We ran Meep, on r²SCAN with the gap of HSE06 on Ca5MgN8O2Zn8 (No. 186) and found that its WGP ER (λ = 193 nm) is 62.5 dB and its TM transmittance of the wire-grid polarizer at 193 nm is 28 %.